Relaxed structures from a DFT study of Be on Si's site at the Si core of the basal 30° Shockley partial in SiC (P63mc)

They can include metastable forms and reference structures, such as a clean host or a free molecule. Learned potentials proposed many of the starting structures, and made any amorphous part.

The defect in the perfect supercell (BeC448Si447, charge -2), relaxed in r2SCAN:
896
Lattice="18.6574 -20.1532 -1.5388 18.6574 20.1532 1.5388 0 0 12.3107" pbc="T T T"
Be 18.658 -20.147 -1.539
Si 17.789 -17.659 -0.033
C 17.765 -15.736 0.006
Si 15.999 -15.124 0.001
Si 21.318 -15.124 -0.005
C 15.99 -13.226 0
C 21.323 -13.226 0.001
Si 14.217 -12.6 -0.001
Si 19.544 -12.603 -0.001
Si 24.874 -12.6 -0.001
C 14.214 -10.701 0
C 19.546 -10.702 0
C 24.877 -10.702 0
Si 10.661 -10.079 0
Si 15.992 -10.082 0
Si 21.322 -10.082 0
Si 26.653 -10.079 0
C 10.661 -8.19 0
C 15.992 -8.19 0
C 21.323 -8.19 0
C 26.654 -8.19 0
Si 7.105 -7.556 0
Si 12.437 -7.559 0
Si 17.769 -7.561 0
Si 23.1 -7.56 0
Si 28.432 -7.557 0
C 7.107 -5.664 0
C 12.438 -5.664 0
C 17.769 -5.664 0
C 23.1 -5.664 0
C 28.431 -5.663 0
Si 5.326 -5.034 0
Si 10.659 -5.04 0
Si 15.992 -5.042 0
Si 21.324 -5.041 0
Si 26.656 -5.039 0
Si 31.99 -5.033 0
C 5.331 -3.151 0
C 10.661 -3.151 0
C 15.992 -3.152 0
C 21.323 -3.152 0
C 26.654 -3.151 0
C 31.986 -3.149 0
Si 3.543 -2.513 0
Si 8.881 -2.519 0
Si 14.214 -2.521 0
Si 19.547 -2.521 0
Si 24.879 -2.52 0
Si 30.215 -2.517 0
C 3.552 -0.625 0
C 8.885 -0.625 0
C 14.216 -0.626 0
C 19.546 -0.626 0
C 24.876 -0.626 0
C 30.206 -0.624 0
C 35.52 -0.631 0
Si 5.313 -0.004 0
Si 10.658 -0.002 0
Si 15.991 -0.002 0
Si 21.323 -0.002 0
Si 26.656 -0.002 0
Si 31.997 -0.005 0
C 18.656 -18.266 1.537
Si 20.427 -17.645 1.53
C 15.102 -15.741 1.539
C 20.433 -15.74 1.538
Si 18.653 -15.124 1.535
C 13.326 -13.228 1.539
C 18.658 -13.226 1.54
C 23.988 -13.228 1.539
Si 16.882 -12.602 1.538
Si 22.208 -12.6 1.538
C 11.549 -10.702 1.539
C 16.88 -10.702 1.539
C 22.212 -10.701 1.539
Si 13.327 -10.08 1.538
Si 18.658 -10.082 1.538
Si 23.988 -10.08 1.538
C 7.995 -8.19 1.539
C 13.326 -8.19 1.539
C 18.657 -8.19 1.539
C 23.989 -8.19 1.538
C 29.32 -8.189 1.539
Si 9.771 -7.558 1.539
Si 15.103 -7.56 1.539
Si 20.434 -7.561 1.538
Si 25.766 -7.559 1.538
C 9.773 -5.664 1.539
C 15.103 -5.664 1.539
C 20.434 -5.664 1.539
C 25.765 -5.664 1.538
C 31.096 -5.663 1.538
Si 7.993 -5.038 1.539
Si 13.326 -5.041 1.539
Si 18.658 -5.042 1.538
Si 23.99 -5.041 1.538
Si 29.323 -5.037 1.538
C 7.996 -3.151 1.539
C 13.327 -3.152 1.539
C 18.658 -3.152 1.538
C 23.988 -3.151 1.538
C 29.319 -3.15 1.538
Si 6.213 -2.517 1.538
Si 11.548 -2.52 1.539
Si 16.88 -2.521 1.538
Si 22.213 -2.521 1.538
Si 27.546 -2.519 1.538
Si 32.885 -2.511 1.538
C 6.22 -0.624 1.538
C 11.55 -0.626 1.539
C 16.881 -0.626 1.538
C 22.211 -0.626 1.538
C 27.541 -0.625 1.539
C 32.868 -0.622 1.546
Si 2.618 -0.014 1.532
Si 7.989 -0.002 1.538
Si 13.325 -0.002 1.539
Si 18.657 -0.002 1.538
Si 23.99 -0.002 1.538
Si 29.324 -0.003 1.538
Si 34.681 -0.013 1.504
C 2.663 1.887 1.538
C 7.996 1.887 1.538
C 13.327 1.887 1.539
C 18.658 1.886 1.538
C 23.988 1.887 1.539
C 29.319 1.887 1.539
C 34.651 1.887 1.538
Si 4.426 2.51 1.537
Si 9.769 2.517 1.538
Si 15.103 2.518 1.538
Si 20.435 2.518 1.538
Si 25.767 2.518 1.539
Si 31.103 2.514 1.538
C 4.443 4.412 1.539
C 9.773 4.413 1.539
C 15.104 4.412 1.539
C 20.434 4.412 1.538
C 25.765 4.413 1.539
C 31.095 4.413 1.539
Si 7.993 5.034 1.538
Si 13.326 5.037 1.539
Si 18.658 5.038 1.538
Si 23.989 5.037 1.539
Si 29.323 5.034 1.539
C 7.996 6.925 1.538
C 13.327 6.925 1.539
C 18.657 6.925 1.538
C 23.988 6.925 1.539
C 29.318 6.925 1.539
Si 11.549 7.557 1.539
Si 16.881 7.558 1.539
Si 22.211 7.558 1.539
Si 27.543 7.556 1.539
C 11.55 9.451 1.539
C 16.881 9.45 1.539
C 22.211 9.451 1.539
C 27.541 9.451 1.539
Si 13.328 10.078 1.539
Si 18.657 10.079 1.539
Si 23.987 10.077 1.539
C 13.327 11.963 1.539
C 18.657 11.962 1.539
C 23.987 11.963 1.539
Si 15.106 12.601 1.539
Si 20.433 12.603 1.539
C 15.105 14.489 1.539
C 20.433 14.488 1.539
Si 18.657 15.135 1.539
C 18.657 17.001 1.539
Si 16.893 17.682 1.539
C 0.896 -0.63 1.552
Si 0.017 -0.014 3.035
Si 17.775 -17.644 3.069
C 17.768 -15.741 3.078
Si 15.994 -15.124 3.076
Si 21.317 -15.123 3.075
C 15.992 -13.228 3.078
C 21.323 -13.228 3.078
Si 14.217 -12.601 3.077
Si 19.545 -12.601 3.077
Si 24.874 -12.599 3.077
C 14.215 -10.702 3.077
C 19.546 -10.701 3.078
C 24.877 -10.702 3.077
Si 10.661 -10.079 3.078
Si 15.993 -10.082 3.077
Si 21.323 -10.081 3.078
Si 26.653 -10.079 3.077
C 10.661 -8.19 3.078
C 15.992 -8.19 3.077
C 21.323 -8.189 3.078
C 26.654 -8.19 3.077
Si 7.105 -7.556 3.078
Si 12.437 -7.559 3.078
Si 17.769 -7.561 3.077
Si 23.1 -7.56 3.077
Si 28.432 -7.557 3.077
C 7.107 -5.663 3.078
C 12.438 -5.664 3.077
C 17.769 -5.664 3.077
C 23.1 -5.664 3.077
C 28.431 -5.663 3.077
Si 5.326 -5.034 3.076
Si 10.659 -5.04 3.078
Si 15.992 -5.041 3.077
Si 21.324 -5.041 3.077
Si 26.656 -5.039 3.077
Si 31.989 -5.035 3.077
C 5.33 -3.15 3.078
C 10.662 -3.151 3.078
C 15.992 -3.152 3.077
C 21.323 -3.152 3.077
C 26.654 -3.151 3.077
C 31.984 -3.15 3.077
Si 3.545 -2.51 3.071
Si 8.881 -2.519 3.077
Si 14.214 -2.521 3.077
Si 19.547 -2.521 3.077
Si 24.879 -2.52 3.077
Si 30.213 -2.518 3.077
C 3.561 -0.621 3.077
C 8.885 -0.625 3.077
C 14.216 -0.626 3.077
C 19.546 -0.626 3.077
C 24.876 -0.626 3.077
C 30.204 -0.624 3.08
C 35.538 -0.625 3.076
Si 5.322 -0.003 3.077
Si 10.658 -0.002 3.077
Si 15.991 -0.002 3.077
Si 21.323 -0.002 3.077
Si 26.656 -0.002 3.077
Si 31.991 -0.003 3.074
C 5.331 1.888 3.077
C 10.662 1.887 3.077
C 15.992 1.886 3.077
C 21.323 1.886 3.077
C 26.653 1.887 3.078
C 31.984 1.888 3.079
Si 7.101 2.516 3.077
Si 12.436 2.518 3.077
Si 17.769 2.518 3.077
Si 23.101 2.518 3.077
Si 28.434 2.517 3.077
Si 33.772 2.51 3.069
C 7.108 4.413 3.078
C 12.439 4.412 3.077
C 17.769 4.412 3.077
C 23.099 4.412 3.078
C 28.43 4.413 3.078
Si 5.326 5.032 3.076
Si 10.66 5.036 3.077
Si 15.992 5.037 3.077
Si 21.323 5.037 3.077
Si 26.655 5.036 3.078
Si 31.989 5.032 3.077
C 10.662 6.925 3.077
C 15.992 6.925 3.077
C 21.323 6.925 3.078
C 26.653 6.925 3.078
Si 8.883 7.555 3.077
Si 14.215 7.558 3.077
Si 19.546 7.559 3.077
Si 24.877 7.557 3.078
Si 30.209 7.554 3.078
C 8.885 9.451 3.077
C 14.216 9.451 3.078
C 19.546 9.45 3.077
C 24.876 9.451 3.078
Si 10.662 10.076 3.077
Si 15.993 10.079 3.077
Si 21.322 10.079 3.077
Si 26.652 10.076 3.078
C 15.992 11.963 3.077
C 21.322 11.963 3.078
Si 12.441 12.598 3.077
Si 17.77 12.603 3.077
Si 23.097 12.6 3.078
C 17.769 14.488 3.077
C 23.099 14.489 3.078
Si 15.997 15.126 3.077
Si 21.318 15.126 3.075
C 15.994 17 3.078
C 21.322 17 3.076
Si 19.538 17.682 3.067
C 18.655 -18.264 4.617
Si 20.431 -17.642 4.617
C 15.103 -15.741 4.617
C 20.434 -15.74 4.616
Si 18.655 -15.124 4.617
C 13.326 -13.228 4.616
C 18.658 -13.228 4.616
C 23.988 -13.228 4.616
Si 16.881 -12.602 4.616
Si 22.209 -12.601 4.616
C 11.549 -10.702 4.616
C 16.88 -10.702 4.616
C 22.212 -10.702 4.616
Si 13.327 -10.081 4.616
Si 18.658 -10.082 4.616
Si 23.988 -10.08 4.616
C 7.995 -8.189 4.616
C 13.326 -8.19 4.616
C 18.657 -8.189 4.616
C 23.989 -8.19 4.616
C 29.319 -8.19 4.616
Si 9.771 -7.558 4.616
Si 15.103 -7.56 4.616
Si 20.434 -7.56 4.616
Si 25.766 -7.559 4.616
C 9.772 -5.664 4.616
C 15.103 -5.664 4.616
C 20.434 -5.664 4.616
C 25.765 -5.664 4.616
C 31.096 -5.664 4.616
Si 7.993 -5.038 4.616
Si 13.326 -5.041 4.616
Si 18.658 -5.042 4.616
Si 23.99 -5.041 4.616
Si 29.322 -5.038 4.616
C 7.996 -3.151 4.617
C 13.327 -3.152 4.616
C 18.658 -3.152 4.616
C 23.988 -3.151 4.616
C 29.318 -3.151 4.616
Si 6.213 -2.517 4.615
Si 11.548 -2.52 4.616
Si 16.88 -2.521 4.616
Si 22.212 -2.521 4.616
Si 27.545 -2.52 4.616
Si 32.878 -2.517 4.615
C 0.883 -0.62 4.62
C 6.223 -0.624 4.617
C 11.551 -0.626 4.616
C 16.881 -0.626 4.616
C 22.211 -0.626 4.616
C 27.54 -0.625 4.617
C 32.872 -0.624 4.617
Si 2.658 -0.006 4.61
Si 7.992 -0.002 4.617
Si 13.325 -0.002 4.616
Si 18.657 -0.002 4.616
Si 23.989 -0.002 4.616
Si 29.322 -0.002 4.617
Si 34.66 -0.005 4.607
C 2.664 1.888 4.616
C 7.997 1.888 4.616
C 13.327 1.887 4.616
C 18.658 1.886 4.616
C 23.988 1.887 4.616
C 29.318 1.888 4.617
C 34.649 1.887 4.616
Si 4.435 2.513 4.615
Si 9.769 2.517 4.616
Si 15.103 2.518 4.616
Si 20.435 2.518 4.616
Si 25.767 2.518 4.616
Si 31.102 2.516 4.615
C 4.442 4.413 4.616
C 9.774 4.413 4.616
C 15.104 4.412 4.616
C 20.434 4.412 4.616
C 25.764 4.413 4.616
C 31.094 4.413 4.617
Si 7.993 5.035 4.616
Si 13.326 5.037 4.616
Si 18.658 5.038 4.616
Si 23.989 5.037 4.616
Si 29.322 5.035 4.617
C 7.997 6.925 4.616
C 13.327 6.925 4.616
C 18.658 6.925 4.616
C 23.988 6.925 4.617
C 29.318 6.925 4.616
Si 11.55 7.557 4.616
Si 16.881 7.558 4.616
Si 22.211 7.558 4.616
Si 27.543 7.556 4.617
C 11.55 9.451 4.616
C 16.881 9.45 4.616
C 22.211 9.451 4.616
C 27.541 9.451 4.617
Si 13.328 10.077 4.616
Si 18.657 10.079 4.616
Si 23.987 10.078 4.617
C 13.327 11.963 4.616
C 18.657 11.963 4.616
C 23.987 11.964 4.617
Si 15.106 12.6 4.616
Si 20.433 12.602 4.616
C 15.104 14.489 4.616
C 20.434 14.49 4.616
Si 18.656 15.126 4.613
C 18.656 17 4.614
Si 16.885 17.641 4.611
Si 19.539 17.644 6.149
Si 17.775 -17.644 6.164
C 17.768 -15.741 6.155
Si 15.994 -15.124 6.157
Si 21.317 -15.123 6.158
C 15.992 -13.228 6.155
C 21.323 -13.228 6.155
Si 14.217 -12.601 6.156
Si 19.545 -12.601 6.156
Si 24.874 -12.599 6.155
C 14.215 -10.702 6.155
C 19.546 -10.701 6.155
C 24.877 -10.702 6.155
Si 10.661 -10.079 6.155
Si 15.993 -10.082 6.155
Si 21.323 -10.081 6.155
Si 26.653 -10.079 6.155
C 10.661 -8.19 6.155
C 15.992 -8.19 6.155
C 21.323 -8.189 6.155
C 26.654 -8.19 6.155
Si 7.105 -7.556 6.155
Si 12.437 -7.559 6.155
Si 17.769 -7.561 6.155
Si 23.1 -7.56 6.155
Si 28.432 -7.558 6.155
C 7.107 -5.663 6.155
C 12.438 -5.664 6.155
C 17.769 -5.664 6.155
C 23.1 -5.664 6.155
C 28.431 -5.664 6.155
Si 5.326 -5.035 6.155
Si 10.659 -5.04 6.155
Si 15.992 -5.041 6.155
Si 21.324 -5.041 6.155
Si 26.656 -5.04 6.155
Si 31.987 -5.036 6.155
C 10.662 -3.151 6.155
C 15.992 -3.152 6.155
C 21.323 -3.152 6.155
C 26.653 -3.151 6.155
C 31.984 -3.15 6.155
C 5.329 -3.15 6.155
Si 3.546 -2.515 6.155
Si 8.881 -2.519 6.155
Si 14.214 -2.521 6.155
Si 19.547 -2.521 6.155
Si 24.879 -2.52 6.155
Si 30.211 -2.518 6.155
C 3.554 -0.623 6.155
C 8.887 -0.625 6.155
C 14.216 -0.626 6.155
C 19.546 -0.626 6.155
C 24.875 -0.626 6.155
C 30.206 -0.625 6.155
C 35.535 -0.624 6.155
Si 0.004 -0.004 6.155
Si 5.325 -0.003 6.155
Si 10.659 -0.002 6.155
Si 15.991 -0.002 6.155
Si 21.323 -0.002 6.155
Si 26.655 -0.002 6.155
Si 31.991 -0.003 6.155
C 5.33 1.888 6.155
C 10.662 1.887 6.155
C 15.992 1.886 6.155
C 21.323 1.886 6.155
C 26.653 1.887 6.155
C 31.984 1.888 6.155
Si 7.102 2.516 6.155
Si 12.437 2.518 6.155
Si 17.769 2.518 6.155
Si 23.101 2.518 6.155
Si 28.434 2.517 6.155
Si 33.768 2.513 6.155
C 7.108 4.413 6.155
C 12.439 4.413 6.155
C 17.769 4.412 6.155
C 23.099 4.412 6.155
C 28.429 4.413 6.155
Si 5.326 5.033 6.155
Si 10.66 5.036 6.155
Si 15.992 5.037 6.155
Si 21.323 5.037 6.155
Si 26.655 5.036 6.155
Si 31.987 5.033 6.155
C 10.662 6.925 6.155
C 15.992 6.925 6.155
C 21.323 6.925 6.155
C 26.652 6.925 6.155
Si 8.883 7.555 6.155
Si 14.215 7.558 6.155
Si 19.546 7.559 6.155
Si 24.877 7.557 6.155
Si 30.209 7.554 6.155
C 8.885 9.451 6.155
C 14.216 9.451 6.155
C 19.546 9.451 6.155
C 24.876 9.451 6.155
Si 10.662 10.076 6.155
Si 15.993 10.078 6.155
Si 21.322 10.079 6.155
Si 26.653 10.076 6.155
C 15.992 11.963 6.155
C 21.322 11.964 6.155
Si 12.44 12.598 6.155
Si 17.77 12.601 6.155
Si 23.097 12.6 6.155
C 17.769 14.489 6.155
C 23.098 14.491 6.155
Si 15.994 15.12 6.154
Si 21.318 15.122 6.154
C 15.992 17.003 6.156
C 21.321 17.004 6.154
C 18.656 -18.266 7.696
Si 20.427 -17.645 7.703
C 15.102 -15.741 7.694
C 20.433 -15.74 7.695
Si 18.653 -15.124 7.699
C 13.326 -13.228 7.694
C 18.658 -13.226 7.693
C 23.988 -13.228 7.694
Si 16.882 -12.602 7.695
Si 22.208 -12.6 7.695
C 11.549 -10.702 7.694
C 16.88 -10.702 7.694
C 22.212 -10.701 7.693
Si 13.327 -10.08 7.694
Si 18.658 -10.082 7.694
Si 23.988 -10.08 7.694
C 7.995 -8.189 7.694
C 13.326 -8.19 7.694
C 18.657 -8.19 7.694
C 23.989 -8.19 7.694
C 29.319 -8.19 7.694
Si 9.771 -7.558 7.694
Si 15.103 -7.56 7.694
Si 20.434 -7.561 7.694
Si 25.766 -7.559 7.694
C 9.772 -5.664 7.694
C 15.103 -5.664 7.694
C 20.434 -5.664 7.694
C 25.765 -5.664 7.694
C 31.096 -5.664 7.694
Si 7.993 -5.038 7.694
Si 13.326 -5.041 7.694
Si 18.658 -5.042 7.694
Si 23.99 -5.041 7.694
Si 29.322 -5.038 7.694
C 7.996 -3.151 7.694
C 13.327 -3.152 7.694
C 18.658 -3.152 7.694
C 23.988 -3.151 7.694
C 29.318 -3.151 7.694
Si 6.214 -2.517 7.695
Si 11.548 -2.52 7.694
Si 16.88 -2.521 7.694
Si 22.212 -2.521 7.694
Si 27.545 -2.52 7.694
Si 32.877 -2.517 7.695
C 0.883 -0.62 7.691
C 6.223 -0.624 7.693
C 11.551 -0.626 7.694
C 16.881 -0.626 7.694
C 22.211 -0.626 7.694
C 27.54 -0.625 7.693
C 32.872 -0.624 7.694
Si 2.658 -0.006 7.7
Si 7.992 -0.002 7.694
Si 13.325 -0.002 7.694
Si 18.657 -0.002 7.694
Si 23.989 -0.002 7.694
Si 29.322 -0.002 7.694
Si 34.66 -0.005 7.704
C 2.664 1.888 7.695
C 7.997 1.888 7.694
C 13.327 1.887 7.694
C 18.658 1.886 7.694
C 23.988 1.887 7.694
C 29.318 1.888 7.694
C 34.649 1.887 7.695
Si 4.435 2.513 7.696
Si 9.769 2.517 7.694
Si 15.103 2.518 7.694
Si 20.435 2.518 7.694
Si 25.767 2.518 7.694
Si 31.102 2.516 7.695
C 4.442 4.413 7.694
C 9.774 4.413 7.694
C 15.104 4.412 7.694
C 20.434 4.412 7.694
C 25.764 4.413 7.694
C 31.094 4.413 7.694
Si 7.993 5.035 7.694
Si 13.326 5.037 7.694
Si 18.658 5.038 7.694
Si 23.989 5.037 7.694
Si 29.322 5.035 7.694
C 7.997 6.925 7.694
C 13.327 6.925 7.694
C 18.658 6.925 7.694
C 23.988 6.925 7.694
C 29.318 6.925 7.694
Si 11.549 7.557 7.694
Si 16.881 7.558 7.694
Si 22.211 7.558 7.694
Si 27.543 7.556 7.694
C 11.55 9.451 7.694
C 16.881 9.45 7.694
C 22.211 9.451 7.694
C 27.541 9.451 7.694
Si 13.328 10.077 7.694
Si 18.657 10.079 7.694
Si 23.987 10.078 7.694
C 13.327 11.963 7.694
C 18.657 11.963 7.694
C 23.987 11.964 7.694
Si 15.106 12.599 7.694
Si 20.433 12.601 7.694
C 15.104 14.489 7.694
C 20.434 14.491 7.694
Si 18.655 15.122 7.694
C 18.657 17.003 7.694
Si 16.882 17.638 7.694
C 17.765 -15.736 9.227
Si 15.999 -15.124 9.232
Si 21.318 -15.124 9.238
C 15.99 -13.226 9.233
C 21.323 -13.226 9.232
Si 14.217 -12.6 9.233
Si 19.544 -12.603 9.234
Si 24.874 -12.6 9.233
C 14.214 -10.701 9.233
C 19.546 -10.702 9.233
C 24.877 -10.702 9.233
Si 10.661 -10.079 9.233
Si 15.992 -10.082 9.233
Si 21.322 -10.082 9.233
Si 26.653 -10.079 9.233
C 10.661 -8.19 9.233
C 15.992 -8.19 9.233
C 21.323 -8.19 9.233
C 26.654 -8.19 9.233
Si 7.105 -7.556 9.233
Si 12.437 -7.559 9.233
Si 17.769 -7.561 9.233
Si 23.1 -7.56 9.233
Si 28.432 -7.557 9.233
C 7.107 -5.663 9.233
C 12.438 -5.664 9.233
C 17.769 -5.664 9.233
C 23.1 -5.664 9.233
C 28.431 -5.664 9.233
Si 5.326 -5.034 9.234
Si 10.659 -5.04 9.233
Si 15.992 -5.042 9.233
Si 21.324 -5.041 9.233
Si 26.656 -5.039 9.233
Si 31.989 -5.035 9.233
C 5.33 -3.15 9.233
C 10.662 -3.151 9.233
C 15.992 -3.152 9.233
C 21.323 -3.152 9.233
C 26.654 -3.151 9.233
C 31.984 -3.15 9.233
Si 3.545 -2.51 9.24
Si 8.881 -2.519 9.233
Si 14.214 -2.521 9.233
Si 19.547 -2.521 9.233
Si 24.879 -2.52 9.233
Si 30.213 -2.518 9.233
C 3.561 -0.621 9.234
C 8.885 -0.625 9.233
C 14.216 -0.626 9.233
C 19.546 -0.626 9.233
C 24.876 -0.626 9.233
C 30.204 -0.624 9.231
C 35.538 -0.625 9.235
Si 5.322 -0.003 9.233
Si 10.658 -0.002 9.233
Si 15.991 -0.002 9.233
Si 21.323 -0.002 9.233
Si 26.656 -0.002 9.233
Si 31.991 -0.003 9.237
C 5.331 1.888 9.234
C 10.662 1.887 9.233
C 15.992 1.886 9.233
C 21.323 1.886 9.233
C 26.653 1.887 9.233
C 31.984 1.888 9.232
Si 7.101 2.516 9.233
Si 12.436 2.518 9.233
Si 17.769 2.518 9.233
Si 23.101 2.518 9.233
Si 28.434 2.517 9.233
Si 33.772 2.51 9.242
C 7.108 4.413 9.232
C 12.439 4.412 9.233
C 17.769 4.412 9.233
C 23.099 4.412 9.233
C 28.43 4.413 9.233
Si 5.326 5.032 9.234
Si 10.66 5.036 9.233
Si 15.992 5.037 9.233
Si 21.323 5.037 9.233
Si 26.655 5.036 9.233
Si 31.989 5.032 9.233
C 10.662 6.925 9.233
C 15.992 6.925 9.233
C 21.323 6.925 9.233
C 26.653 6.925 9.233
Si 8.883 7.555 9.233
Si 14.215 7.558 9.233
Si 19.546 7.559 9.233
Si 24.877 7.557 9.233
Si 30.209 7.554 9.233
C 8.885 9.451 9.233
C 14.216 9.451 9.233
C 19.546 9.451 9.233
C 24.876 9.451 9.233
Si 10.662 10.076 9.233
Si 15.993 10.078 9.233
Si 21.322 10.079 9.233
Si 26.653 10.076 9.233
C 15.992 11.963 9.233
C 21.322 11.964 9.233
Si 12.44 12.598 9.233
Si 17.77 12.601 9.233
Si 23.097 12.6 9.233
C 17.769 14.489 9.233
C 23.098 14.491 9.233
Si 15.994 15.12 9.234
Si 21.318 15.122 9.235
C 15.992 17.003 9.233
C 21.321 17.004 9.234
Si 19.539 17.644 9.239
Si 17.789 -17.659 9.266
Si 0.017 -0.014 9.276
C 18.656 -18.243 10.772
Si 20.393 -17.659 10.772
C 15.104 -15.74 10.772
C 20.441 -15.736 10.772
Si 18.657 -15.135 10.772
C 13.326 -13.228 10.772
C 18.657 -13.229 10.772
C 23.988 -13.228 10.772
Si 16.882 -12.603 10.772
Si 22.208 -12.601 10.772
C 11.549 -10.702 10.772
C 16.88 -10.702 10.772
C 22.212 -10.702 10.772
Si 13.327 -10.08 10.772
Si 18.657 -10.082 10.772
Si 23.987 -10.081 10.771
C 7.995 -8.19 10.772
C 13.326 -8.189 10.772
C 18.657 -8.19 10.772
C 23.989 -8.19 10.771
C 29.32 -8.189 10.772
Si 9.771 -7.558 10.772
Si 15.103 -7.56 10.772
Si 20.434 -7.561 10.772
Si 25.766 -7.559 10.771
C 9.773 -5.664 10.772
C 15.103 -5.664 10.772
C 20.434 -5.664 10.772
C 25.765 -5.664 10.771
C 31.096 -5.663 10.772
Si 7.993 -5.038 10.772
Si 13.326 -5.041 10.772
Si 18.658 -5.042 10.772
Si 23.99 -5.041 10.771
Si 29.323 -5.037 10.772
C 7.996 -3.151 10.772
C 13.327 -3.152 10.772
C 18.658 -3.152 10.771
C 23.988 -3.152 10.772
C 29.319 -3.151 10.772
Si 6.213 -2.517 10.773
Si 11.548 -2.52 10.772
Si 16.88 -2.521 10.772
Si 22.213 -2.521 10.771
Si 27.546 -2.519 10.772
Si 32.885 -2.511 10.772
C 0.896 -0.631 10.758
C 6.22 -0.624 10.772
C 11.55 -0.626 10.772
C 16.881 -0.626 10.772
C 22.211 -0.626 10.771
C 27.541 -0.625 10.771
C 32.868 -0.622 10.765
Si 2.618 -0.013 10.78
Si 7.989 -0.002 10.772
Si 13.325 -0.002 10.772
Si 18.657 -0.002 10.771
Si 23.99 -0.002 10.772
Si 29.324 -0.003 10.772
Si 34.681 -0.013 10.807
C 2.663 1.887 10.773
C 7.996 1.887 10.772
C 13.327 1.887 10.772
C 18.658 1.886 10.771
C 23.988 1.887 10.772
C 29.319 1.887 10.772
C 34.651 1.887 10.773
Si 4.426 2.51 10.774
Si 9.769 2.517 10.772
Si 15.103 2.518 10.771
Si 20.435 2.518 10.771
Si 25.767 2.518 10.772
Si 31.103 2.514 10.773
C 4.443 4.412 10.771
C 9.773 4.413 10.772
C 15.104 4.412 10.771
C 20.434 4.412 10.772
C 25.765 4.413 10.772
C 31.095 4.413 10.772
Si 7.993 5.034 10.772
Si 13.326 5.037 10.772
Si 18.658 5.038 10.771
Si 23.989 5.037 10.772
Si 29.323 5.034 10.772
C 7.996 6.925 10.772
C 13.327 6.925 10.772
C 18.657 6.925 10.771
C 23.988 6.925 10.772
C 29.318 6.925 10.772
Si 11.549 7.557 10.772
Si 16.881 7.558 10.772
Si 22.211 7.558 10.772
Si 27.543 7.556 10.772
C 11.55 9.451 10.772
C 16.881 9.45 10.772
C 22.211 9.451 10.772
C 27.541 9.451 10.772
Si 13.328 10.077 10.772
Si 18.657 10.079 10.772
Si 23.987 10.078 10.772
C 13.327 11.963 10.772
C 18.657 11.963 10.772
C 23.987 11.964 10.772
Si 15.106 12.6 10.772
Si 20.433 12.602 10.772
C 15.104 14.489 10.772
C 20.434 14.49 10.772
Si 18.656 15.126 10.775
C 18.656 17 10.774
Si 16.885 17.641 10.778
C 5.329 1.887 12.311
C 10.662 1.887 12.31
C 15.992 1.886 12.31
C 21.323 1.886 12.31
C 26.653 1.887 12.311
C 31.985 1.888 12.311
Si 7.099 2.515 12.31
Si 12.436 2.518 12.31
Si 17.769 2.518 12.31
Si 23.101 2.518 12.31
Si 28.435 2.517 12.311
Si 33.775 2.509 12.311
C 7.108 4.413 12.31
C 12.439 4.412 12.31
C 17.769 4.412 12.31
C 23.099 4.412 12.311
C 28.43 4.413 12.311
Si 5.325 5.031 12.31
Si 10.66 5.036 12.31
Si 15.992 5.037 12.31
Si 21.323 5.037 12.31
Si 26.656 5.036 12.311
Si 31.991 5.032 12.311
C 10.662 6.925 12.31
C 15.992 6.925 12.31
C 21.323 6.925 12.31
C 26.653 6.925 12.311
Si 8.883 7.555 12.31
Si 14.215 7.558 12.31
Si 19.546 7.559 12.31
Si 24.877 7.557 12.311
Si 30.209 7.554 12.31
C 8.885 9.451 12.31
C 14.216 9.451 12.31
C 19.546 9.45 12.31
C 24.876 9.451 12.311
Si 10.662 10.076 12.31
Si 15.993 10.079 12.31
Si 21.322 10.079 12.31
Si 26.652 10.076 12.311
C 15.992 11.963 12.31
C 21.322 11.963 12.311
Si 12.441 12.598 12.311
Si 17.77 12.603 12.311
Si 23.097 12.6 12.311
C 17.769 14.488 12.311
C 23.099 14.489 12.311
Si 15.997 15.126 12.312
Si 21.318 15.126 12.313
C 15.994 17 12.31
C 21.322 17 12.313
Si 19.538 17.682 12.321
